Computed values

- initially clean rutile TiO₂(110) with 7.8 adsorbed HCl molecules per nm², 1.15 nm² cell: rev-vdW-DF2//r²SCAN+rVV10 (remark: a rebuilt layer, which a real surface needn't reach; sensitive to the slab's thickness) change in vacuum level on surface modification, aligned to the potential in the slab interior 1.19 eV
- Cl⁻ formation from gas-phase TaHCl₃⁻ by neutral loss of TaHCl₂: ωB97M-V//ωB97X-D3(BJ) (remark: not checked against measurements) 0 K dissociation energy 2.73 eV
- IrCl₃(ads) on Ir(111): detailed balance with unit sticking on rev-vdW-DF2 (remark: this method missed its lab check on binding energies) log10 of the thermal desorption rate constant k_des in s⁻¹ at 200 °C -30.1, log10 of the thermal desorption rate constant k_des in s⁻¹ at 300 °C -21.7, log10 of the thermal desorption rate constant k_des in s⁻¹ at 400 °C -15.7
- gaseous VO2(OH), name: hydroxodioxovanadium: ωB97X-D3(BJ) shortest distance from the central vanadium atom to a ligand oxygen atom 1.574 Å, max. central atom-ligand distance d(V-O) 1.791 Å, smallest ∠(O–V–O) 113 °, widest O–V–O angle 121 °
- Pt(111) at a terrace loading of 3.7 F/nm², etch step *PtF3 + *F → PtF4(g) (the Pt is an adatom, and takes F from the terrace), 1.07 nm² cell: rev-vdW-DF2//r²SCAN+rVV10 (remark: not checked against measurements; its electronic state is in doubt) activation energy barrier 0.61 eV, backward barrier from the adsorbed product state 0.58 eV
- surface decomposition of Ta(CH₃)₂* to Ta(CH₂)(CH₃)* + H* on the Al termination of Al₃Ta(110): RPBE//rev-vdW-DF2 (remark: the barrier may be too low, as DFT didn't follow the whole path) activation energy from the adsorbed reactant 0.72 eV
- Ca-doped BaTiO₃ perovskite (4 Ca replacing Ba per 8 f.u.), one quasi-random cell, stress-free, space group Pmm2, pseudocubic axes a ≤ b ≤ c: LDA (remark: the same calculation in PBEsol on the r2SCAN+rVV10 structure missed its lab check) ε∞ along a 6.20, b-axis optical permittivity 6.20, ε∞ along c 5.54
- reaction Ru(CH2CHCH2)2(cod)(g) + 3 CH3CH2OH(g) → Ru(s) + 14/3 CH3CHCH2(g) + 3 CH3CHO(g), cod: 1,5-cyclooctadiene: RPBE//rev-vdW-DF2 (remark: this method missed its lab check, putting depositions too far uphill) ΔE_rxn (electronic) -0.63 eV, ΔrG at 200 °C, pi = 1 bar for every gas -4.86 eV, ΔrG at 300 °C, pi = 1 bar for every gas -5.64 eV, ΔrG at 400 °C, pi = 1 bar for every gas -6.42 eV